Compound; System; Theory; Remark; Result
pristine (110) face of NiAl; ordered monolayer of the thiol C2H6S (R-SH → RS* + ½ H2, R = ethyl), 3.46 molecules per nm², 2 per cell; r²SCAN+rVV10 on rev-vdW-DF2 geometries; "this kind of calculation missed its lab check; such changes were mostly too negative"; change in work function after coating (Δφ) -1.70 eV
clean Ir(111); ordered monolayer of C6H6O (R-OH → RO* + ½ H2, R = phenyl), 3.93 molecules per nm², 2 per cell; optB88-vdW on rev-vdW-DF2 geometries; "this kind of calculation missed its lab check; such changes were mostly too negative; noisy by about 0.05 eV; a ring has leant over, and binds through its carbons"; change in work function after coating (Δφ) -1.23 eV
clean Ag(111); ordered monolayer of the phosphonic acid C6H7O3P (R-PO(OH)2 → RPO3H* + ½ H2, R = phenyl), 3.97 molecules per nm², 2 per cell; BEEF-vdW on rev-vdW-DF2 geometries; "this kind of calculation missed its lab check; such changes were mostly too negative"; change in work function after coating (Δφ) -0.46 eV
bare anatase TiO₂(101) slab; ordered monolayer of C6H6O (R-OH → RO* + H*, R = phenyl, H* on a surface anion), 3.45 molecules per nm², 2 per cell; BEEF-vdW on rev-vdW-DF2 geometries; "this kind of calculation missed its lab check; such changes were mostly too negative"; coating-induced vacuum level shift without band bending -1.08 eV
bare Ta(110); ordered monolayer of the phosphonic acid C4H11O3P (R-PO(OH)2 → RPO3* + H2, R = butyl), 3.72 molecules per nm², 2 per cell; rev-vdW-DF2; "this kind of calculation missed its lab check; such changes were mostly too negative"; change in work function after coating (Δφ) -2.65 eV
bare AlN(10-10); ordered monolayer of the thiol C2H6S (R-SH → RS* + H*, R = ethyl, H* on a surface anion), 3.24 molecules per nm², 1 per cell; r²SCAN+rVV10 on rev-vdW-DF2 geometries; "this kind of calculation missed its lab check; such changes were mostly too negative"; coating-induced vacuum level shift without band bending -0.86 eV
uncovered (0001) surface of the hexagonal phase of La₂O₃; ordered monolayer of the thiol C10H5F17S (R-SH → RS* + H*, R = 1H,1H,2H,2H-perfluorodecyl, H* on a surface anion), 2.49 molecules per nm², 1 per cell; r²SCAN+rVV10 on rev-vdW-DF2 geometries; "this kind of calculation missed its lab check; such changes were mostly too negative; includes a rearrangement of the surface"; coating-induced vacuum level shift without band bending 0.02 eV
clean Re(0001); ordered monolayer of the carboxylic acid C5H10O2 (R-COOH → RCOO* + ½ H2, R = butyl), 3.81 molecules per nm², 1 per cell; rev-vdW-DF2; "this kind of calculation missed its lab check; such changes were mostly too negative"; change in work function after coating (Δφ) -1.42 eV
4H-SiC(0001), with one OH on each top Si atom; ordered monolayer of the silanetriol C7H10O3Si (O-H* + R-Si(OH)3 → O-Si(OH)2R* + H2O, R = benzyl), 4.07 molecules per nm², 2 per cell; r²SCAN+rVV10 on rev-vdW-DF2 geometries; "this kind of calculation missed its lab check; on the hexagonally stacked one of this polytype's two terraces; such changes were mostly too negative; the silanes aren't cross-linked; the uncoated slab has two close forms, which differ in work function"; coating-induced vacuum level shift without band bending 1.11 eV
unpassivated θ-TaN(0001), Ta-terminated; ordered monolayer of the amine C4H11N (R-NH2 → RNH2*, R = butyl), 4.48 molecules per nm², 1 per cell; optB88-vdW on rev-vdW-DF2 geometries; "this kind of calculation missed its lab check; such changes were mostly too negative; noisy by about 0.05 eV"; change in work function after coating (Δφ) -2.80 eV
pristine (101̄0) face of GaN; ordered monolayer of the amine C12H27N (R-NH2 → RNH2*, R = dodecyl), 2.43 molecules per nm², 2 per cell; BEEF-vdW on rev-vdW-DF2 geometries; "this kind of calculation missed its lab check; such changes were mostly too negative; protons moved, so the layer isn't quite the equation's product"; coating-induced vacuum level shift without band bending -0.79 eV
clean Pt(111); ordered monolayer of the amine C4H11N (R-NH2 → RNH2*, R = butyl), 4.28 molecules per nm², 2 per cell; BEEF-vdW on rev-vdW-DF2 geometries; "this kind of calculation missed its lab check; such changes were mostly too negative"; change in work function after coating (Δφ) -3.33 eV
clean Mo(110); ordered monolayer of the alcohol C4H10O (R-OH → RO* + ½ H2, R = butyl), 4.09 molecules per nm², 2 per cell; r²SCAN+rVV10 on rev-vdW-DF2 geometries; "this kind of calculation missed its lab check; such changes were mostly too negative"; change in work function after coating (Δφ) -2.05 eV
bare rutile GeO2(110); ordered monolayer of the thiol C6H6S (R-SH → RS* + H*, R = phenyl, H* on a surface anion), 3.74 molecules per nm², 2 per cell; r²SCAN+rVV10 on rev-vdW-DF2 geometries; "this kind of calculation missed its lab check; sensitive to the slab's thickness; such changes were mostly too negative"; coating-induced vacuum level shift without band bending -1.90 eV
clean Cu(100); ordered monolayer of the alcohol C10H5F17O (R-OH → RO* + ½ H2, R = 1H,1H,2H,2H-perfluorodecyl), 2.63 molecules per nm², 1 per cell; r²SCAN+rVV10 on rev-vdW-DF2 geometries; "this kind of calculation missed its lab check; such changes were mostly too negative"; change in work function after coating (Δφ) -0.26 eV
pristine (110) face of RuAl; ordered monolayer of the phosphonic acid C8H19O3P (R-PO(OH)2 → RPO3H* + ½ H2, R = octyl), 3.19 molecules per nm², 2 per cell; BEEF-vdW on rev-vdW-DF2 geometries; "this kind of calculation missed its lab check; r2SCAN+rVV10's magnetism here may be an artefact; such changes were mostly too negative"; change in work function after coating (Δφ) -1.28 eV
bare β-Mo2N(001); ordered monolayer of the carboxylic acid C19H38O2 (R-COOH → RCOO* + ½ H2, R = octadecyl), 3.69 molecules per nm², 2 per cell; optB88-vdW on rev-vdW-DF2 geometries; "this kind of calculation missed its lab check; r2SCAN+rVV10's magnetism here may be an artefact; such changes were mostly too negative; noisy by about 0.05 eV"; change in work function after coating (Δφ) -0.86 eV
(001) face of bare monoclinic HfO₂; ordered monolayer of the carboxylic acid C8H8O2 (R-COOH → RCOO* + H*, R = benzyl, H* on a surface anion), 3.79 molecules per nm², 2 per cell; rev-vdW-DF2; "this kind of calculation missed its lab check; such changes were mostly too negative; the surface may rebuild to a lower form; includes a rearrangement of the surface"; coating-induced vacuum level shift without band bending -1.63 eV
bare WC(0001), ending in W; ordered monolayer of the thiol C8H18S (R-SH → RS* + ½ H2, R = octyl), 4.55 molecules per nm², 1 per cell; optB88-vdW on rev-vdW-DF2 geometries; "this kind of calculation missed its lab check; such changes were mostly too negative; noisy by about 0.05 eV"; change in work function after coating (Δφ) -2.23 eV
pristine (110) face of RuO₂; ordered monolayer of the sulfonic acid C6H6O3S (R-SO3H → RSO3* + H*, R = phenyl, H* on a surface anion), 5.1 molecules per nm², 2 per cell; r²SCAN+rVV10 on rev-vdW-DF2 geometries; "this kind of calculation missed its lab check; r2SCAN+rVV10's magnetism here may be an artefact; such changes were mostly too negative; not every molecule is bonded to the surface; without spin, though the layer may be magnetic"; change in work function after coating (Δφ) 0.87 eV